Hf2TiGeO8 in P2 / PET-MAD-S 1.6 (machine-learned potential) / average volume per atom: 12.4 Å³ per atom
Ge3HfSn2O9 in P4mm / DFT-LDA (remark: doubtful: it includes the strain energy of another functional's geometry) / E_form: -1.89 eV/atom
SiGe in P3m1, at 2 GPa / SCAN / calculated energy band gap: 0.48 eV; vs observed: Si0.5Ge0.5 (alloy, amorphous): optical gap = 1.45 eV (film, hydrogenated a-Si,Ge:H, about 50 at.% Ge, glow discharge, Tauc plot)
VO2 in Fm-3m / DFT-LDA / single-crystal elastic constant C12: 139.4 GPa / single-crystal elastic constant C44: 69.85 GPa / maximum spin magnetic moment on a single atom: 1.056 μ_B / VRH Poisson's ratio: 0.327 / longitudinal sound velocity vl (polycrystalline): 9.225 km/s / polycrystalline transverse sound velocity: 4.682 km/s
VWSe3Te in P3m1 / SevenNet-l3i5 (machine-learned potential) (remark: doubtful: it includes the strain energy of another functional's geometry) / E_form: -0.52 eV/atom
MnGeO4 in Cmmm / MACE-MPA-0 (machine-learned potential) (remark: not the ground state) / bulk modulus K: 182 GPa
Mg3N2O8 in P21/c, +2% uniaxial strain along [001] / DFT (PBE) / electron band mass: 0.50 m_e
TiCoNiSi2 in I-4m2 / DFT (PBEsol) / E_form: -0.69 eV/atom
Ge5SiN8 in Pm, +1% uniaxial strain along [001] / DFT (PBE) (remark: doubtful) / direction-averaged hole mass mh (harmonic mean): 5.834 m_e
NbTaTiC3 in P3m1, +2.25% biaxial strain in the (10-10) plane / DFT (PBE) / D(E) averaged from about 0.2 eV below to about 0.2 eV above EF: 0.325 states/eV per atom
AlY3N4 in P-43m / HSE06@PBE / calculated energy band gap: 1.78 eV
NbN in Fm-3m / LAK (remark: doubtful) / D(E) averaged from about 0.2 eV below to about 0.2 eV above EF: 0.451 states/eV per atom
Si2GeSn in P3m1, -1.6% uniaxial strain along [11-20] / PET-MAD-S 1.6 (machine-learned potential) / energy relative to the unstrained structure: 2.113 meV/atom / uniaxial stress σ (positive in tension): -1.678 GPa
ZrGa2BaO6 in P4/mmm / DFT (PBE) / calculated energy band gap: 1.60 eV
SiC in P-6m2 / PBE+D2 (remark: doubtful: it includes the strain energy of another functional's geometry) / relative energy E_rel (reference: P63/mmc structure): 665.8 meV/atom
Ge11C in P3m1, +0.8% biaxial strain in the (0001) plane / DFT (PBEsol) / D(E) averaged from about 0.4 eV below to about 0.4 eV above EF: 0.096 states/eV per atom / energy relative to the unstrained structure: 1.347 meV/atom / mean biaxial stress (tension positive): 1.331 GPa